At the r2SCAN+rVV10 level, Ba$_{2}$Pt$_{4}$Bi$_{3}$Sb in P$\bar{4}$m2, no. 115 shows an electrons per atom (filled shells, Bi 6p) of 3.5, a band centre from the Fermi level (filled shells, Bi 6p) of -3.51 eV, an electrons per atom (filled shells, Sb 5s) of 1.7, a band centre from the Fermi level (filled shells, Sb 5s) of -9.64 eV, an electrons per atom (filled shells, Sb 5p) of 3.6 and a band centre from the Fermi level (filled shells, Sb 5p) of -3.55 eV. According to r²SCAN, Y2Au2Ga3 in C2/m has an electrons per atom (filled shells, Ga 4p) of 2.4 and a band centre from the Fermi level (filled shells, Ga 4p) of -3.25 eV. According to r2SCAN+rVV10, Bi in Cmmm has an electrons per atom (filled shells, Bi 6s) of 1.9, a band centre from the Fermi level (filled shells, Bi 6s) of -10.82 eV, an electrons per atom (filled shells, Bi 6p) of 3.1 and a band centre from the Fermi level (filled shells, Bi 6p) of -2.61 eV. At the r²SCAN level, SrCo$_{3}$Si$_{2}$ in P6/mmm, no. 191 shows an electrons per atom (filled shells, Co 3d) of 8.1, a band centre from the Fermi level (filled shells, Co 3d) of -1.53 eV, an electrons per atom (filled shells, Si 3p) of 3.1 and a band centre from the Fermi level (filled shells, Si 3p) of -3.77 eV. According to r2SCAN+rVV10, Ag$_{8}$Se$_{6}$S in Pm$\bar{3}$, no. 200 has an electrons per atom (filled shells, Ag 4d) of 9.8, a band centre from the valence band top (filled shells, Ag 4d) of -3.71 eV, an electrons per atom (filled shells, Se 4p) of 4.6, a band centre from the valence band top (filled shells, Se 4p) of -3.44 eV, an electrons per atom (filled shells, S 3p) of 5.0 and a band centre from the valence band top (filled shells, S 3p) of -3.37 eV. According to r²SCAN, Hf2TaBi in P4/mmm has an electrons per atom (filled shells, Bi 6p) of 3.5 and a band centre from the Fermi level (filled shells, Bi 6p) of -3.82 eV. According to r²SCAN, SrRh$_{2}$Sb$_{2}$ in P4/nmm, no. 129 has an electrons per atom (filled shells, Rh 4d) of 8.6, a band centre from the Fermi level (filled shells, Rh 4d) of -2.59 eV, an electrons per atom (filled shells, Sb 5s) of 1.6, a band centre from the Fermi level (filled shells, Sb 5s) of -10.10 eV, an electrons per atom (filled shells, Sb 5p) of 3.5 and a band centre from the Fermi level (filled shells, Sb 5p) of -3.70 eV. According to r2SCAN+rVV10, K$_{2}$Y$_{2}$SnS$_{6}$ in C2/m, no. 12 has an electrons per atom (filled shells, S 3p) of 4.8 and a band centre from the valence band top (filled shells, S 3p) of -1.40 eV. According to r2SCAN+rVV10, Ra$_{2}$AmS$_{6}$ in P4$_{2}$/nmc, no. 137 has an electrons per atom (filled shells, Am 6d) of 2.3, an electrons per atom (filled shells, Am 5f) of 6.3, a band centre from the valence band top (filled shells, Am 5f) of -1.19 eV, an electrons per atom (filled shells, S 3p) of 4.7 and a band centre from the valence band top (filled shells, S 3p) of -2.53 eV. At the r²SCAN level, Y$_{5}$Sn$_{4}$ in P6$_{3}$/mcm, no. 193 shows an electrons per atom (filled shells, Y 4d) of 2.1, a band centre from the Fermi level (filled shells, Y 4d) of -1.78 eV, an electrons per atom (filled shells, Sn 5s) of 1.4, a band centre from the Fermi level (filled shells, Sn 5s) of -7.26 eV, an electrons per atom (filled shells, Sn 5p) of 3.0 and a band centre from the Fermi level (filled shells, Sn 5p) of -1.98 eV. According to r²SCAN, Ba$_{2}$RhPd$_{3}$Sn$_{4}$ in P$\bar{4}$m2, no. 115 has an electrons per atom (filled shells, Ba 5p) of 6.0, a band centre from the Fermi level (filled shells, Ba 5p) of -13.47 eV, an electrons per atom (filled shells, Rh 4d) of 8.6, a band centre from the Fermi level (filled shells, Rh 4d) of -2.13 eV, an electrons per atom (filled shells, Pd 4d) of 9.4 and a band centre from the Fermi level (filled shells, Pd 4d) of -3.16 eV. At the r²SCAN level, UFe4Al8 intermetallic in I4/mmm shows an electrons per atom (filled shells, U 6d) of 3.2, a band centre from the Fermi level (filled shells, U 6d) of -2.93 eV, an electrons per atom (filled shells, U 5f) of 2.9, a band centre from the Fermi level (filled shells, U 5f) of -0.59 eV, an electrons per atom (filled shells, Fe 3d) of 6.9 and a band centre from the Fermi level (filled shells, Fe 3d) of -2.26 eV.